DFT results

At the LAK on r²SCAN geometries level, cubic BN (F-43m) doped with Zn on 3.12% of the B sites (2.7×10²¹ cm⁻³) (without spin-orbit coupling, periodic arrangement of neutral dopant atoms, undoped bulk r2SCAN cell dimensions) (remark: not checked against measurements; its carriers are neither clearly free nor bound; the valence band edge is ill-defined) shows a dopant-induced shift ΔE of the lowest-lying sublevel of the minority-spin valence-band edge of -0.585 eV, a minority-spin spectral weight carried by the lowest level arising from the splitting of the valence band maximum (VBM) of 43 %, a shift of the second-lowest minority-spin VBM-derived level upon doping of 0.559 eV and a spectral weight of the second-lowest-energy component of the split valence band maximum in the minority-spin channel of 52 %. At the HSE06 on r²SCAN geometries level, SiC (polytype 4H, P63mc) with 7.6×10²⁰ cm⁻³ of Zn impurities at 1.56% occupancy of the Si sublattice (ordered neutral h-site dopants, 4 C neighbors, undoped-host lattice (r2SCAN), site sym. 3m, w/o SOC) (remark: not checked against measurements; another form is close in energy, and other methods may prefer it; the valence band edge is ill-defined) shows a dopant-induced shift ΔE of the lowest-lying sublevel of the minority-spin valence-band edge of -0.104 eV, a minority-spin spectral weight carried by the lowest level arising from the splitting of the valence band maximum (VBM) of 78 %, a shift of the second-lowest minority-spin VBM-derived level upon doping of 0.855 eV and a spectral weight of the second-lowest-energy component of the split valence band maximum in the minority-spin channel of 19 %. At the r²SCAN level, Cd-substituted Si3Ge (P-4m2, 2.08% of Si atoms replaced, dopant density 7.5×10²⁰ cm⁻³) (ordered (non-random) alloy, ordered array of neutral dopants, site adjacent to 2 Si and 2 Ge atoms, undoped-host r2SCAN cell, site point group C2v, SOC off) (remark: not checked against measurements; another form is close in energy, and other methods may prefer it; its carriers are neither clearly free nor bound; the valence band edge is ill-defined) shows an Ev(doped) − Ev(undoped) for the lowest sublevel of the split edge of -0.675 eV, a VBM spectral weight (lowest split component) of 11 %, a doping-induced shift of the second-lowest sublevel of the split valence band edge of -0.572 eV, a spectral weight of the second-lowest VBM-derived level of 13 %, a shift of the third-lowest valence-band-edge sublevel upon doping of 0.274 eV and a spectral weight of the third-lowest component of the split valence band edge of 38 %. According to LAK on r²SCAN geometries, 3C-SiC:V (F-43m, [V] = 1.5×10²¹ cm⁻³, 3.12% of C sites) (periodic doping, neutral charge state, lattice vectors held at pristine r2SCAN values, 3m symmetry at the dopant, SOC off) (remark: not checked against measurements; the valence band edge is ill-defined) has an energy shift on doping of the lowest component of the split valence band maximum in the majority-spin channel of -0.300 eV, a spectral wt. (lowest VB-edge sublevel, maj. spin) of 67 %, a change in energy with doping of the next-to-lowest level split from the top of the valence band, for majority spin of 0.596 eV and a VBM spectral weight in the second lowest of its split levels (majority spin) of 20 %. According to TASK on r²SCAN geometries, 3C-SiC:Pb (F-43m, [Pb] = 1.5×10²¹ cm⁻³, 3.12% of C sites) (without spin-orbit coupling, periodic arrangement of neutral dopant atoms, undoped bulk r2SCAN cell dimensions) (remark: not checked against measurements; the valence band edge is ill-defined) has an Ev(doped) − Ev(undoped) for the lowest sublevel of the split edge of -0.326 eV, a VBM spectral weight (lowest split component) of 74 %, a doping-induced shift of the second-lowest sublevel of the split valence band edge of 1.296 eV and a spectral weight of the second-lowest VBM-derived level of 21 %. At the HSE06 on r²SCAN geometries level, MgZnO2:Mo (space group Pmc2₁) with Mo substituting 12.5% of Zn, [Mo_Zn] = 2.6×10²¹ cm⁻³ (chemically ordered alloy, supercell of neutral dopants, lattice constants from undoped r2SCAN, m dopant site, SOC not included) (remark: not checked against measurements; the host is distorted throughout the cell; another form is close in energy, and other methods may prefer it; the valence band edge is ill-defined) shows an energy shift on doping of the lowest component of the split valence band maximum in the majority-spin channel of -0.536 eV, a spectral wt. (lowest VB-edge sublevel, maj. spin) of 16 %, a change in energy with doping of the next-to-lowest level split from the top of the valence band, for majority spin of -0.063 eV and a VBM spectral weight in the second lowest of its split levels (majority spin) of 38 %. According to r²SCAN, Nb-substituted R3m InGaZnO4 (Ga-site fraction 4%, dopant density 4.9×10²⁰ cm⁻³) (non-SOC calculation, crystal with distinct Ga and Zn layers, ordered array of charge-neutral dopants, local symmetry Cs, undoped lattice constants from r2SCAN) (remark: not checked against measurements) has an Ev(doped) − Ev(undoped) for the lowest sublevel of the split edge of -0.421 eV, a VBM spectral weight (lowest split component) of 8 %, a doping-induced shift of the second-lowest sublevel of the split valence band edge of -0.004 eV and a spectral weight of the second-lowest VBM-derived level of 89 %. At the LAK on r²SCAN geometries level, cubic SrTiO3 (Pm-3m) with W/(W+Ti) = 3.7% (6.2×10²⁰ cm⁻³) (without spin-orbit coupling, periodic arrangement of neutral dopant atoms, undoped bulk r2SCAN cell dimensions) (remark: not checked against measurements) shows an Ev(doped) − Ev(undoped) for the lowest sublevel of the split edge of -0.206 eV, a VBM spectral weight (lowest split component) of 15 %, a doping-induced shift of the second-lowest sublevel of the split valence band edge of -0.049 eV and a spectral weight of the second-lowest VBM-derived level of 84 %.